r²SCAN gives CoCuAs (P4/nmm) a lattice constant a of 3.744 Å and a unit cell dimension c of 5.609 Å.
r²SCAN predicts that an indium atom occupying an yttrium lattice site in Sc4YO (Cmcm) (sublattice concentration 1/4) (remark: doubtful: the cells may differ in a second way, such as a distortion that only some of them made, so their differences needn't come from the stated change) has a lattice constant a of 5.107 Å, a unit cell dimension b of 15.46 Å, a unit cell dimension c of 6.368 Å and a volumetric strain based on volume per atom of -0.648 %.
r²SCAN gives RhYP (I41md) a lattice constant a of 3.953 Å, a unit cell dimension c of 14.19 Å, a ρ_calc of 6.674 g/cm³, a mean NN distance of 2.547 Å and an average distance between Y and its 12 nearest neighbours of 3.051 Å.
r²SCAN predicts that Zn substituting for Ga in Ba3Ga2Ge2 (Immm) (1 in 10) has a lattice constant a of 4.344 Å, a unit cell dimension b of 5.074 Å, a unit cell dimension c of 19.86 Å, an average of the 3 shortest interatomic distances from the doping site of 2.551 Å and a volumetric strain based on volume per atom of 0.158 %.
r²SCAN gives Zn2Ir4TiHf (P4/mmm) a lattice constant a of 4.359 Å and a unit cell dimension c of 6.201 Å.
HSE predicts that a cesium atom occupying a rubidium lattice site in RbBrF2 (R-3m) (25% Cs doping) has a lattice constant a of 4.677 Å, a unit cell dimension c of 18.37 Å, an average of the 6 shortest interatomic distances from the doping site of 3.041 Å and a volumetric strain based on volume per atom of 3.676 %.
r²SCAN predicts that a palladium atom occupying a silver lattice site in AgCa2Si3 (Fmmm) (sublattice concentration 1/4) has a lattice constant a of 8.276 Å, a unit cell dimension b of 8.602 Å, a unit cell dimension c of 14.34 Å, an average of the 3 shortest interatomic distances from the doping site of 2.389 Å and a volumetric strain based on volume per atom of -0.947 %.
GGA-PBEsol gives a phosphorus atom occupying a nitrogen lattice site in NaCl-type cerium(III) nitride (6.25% P doping) a lattice constant a of 5.036 Å, an average of the 6 shortest interatomic distances from the doping site of 2.662 Å and a volumetric strain based on volume per atom of 2.859 %.